Computed values

Task: estimate the r2SCAN result for AlCo4Fe3 (space group R-3m).
Answer: rigidity modulus 122 GPa and elastic modulus 306 GPa

Task: estimate the r2SCAN+U result for MoCrCoO4 (space group Imma).
Answer: rigidity modulus 62 GPa and elastic modulus 168 GPa

Task: estimate the r2SCAN+U result for Re3Ti5Sr8O24 (space group Pm-3m).
Answer: rigidity modulus 109 GPa and elastic modulus 276 GPa

Task: estimate the r2SCAN+rVV10 result for Bi2B6O9 (space group C2).
Answer: rigidity modulus 28 GPa and elastic modulus 68 GPa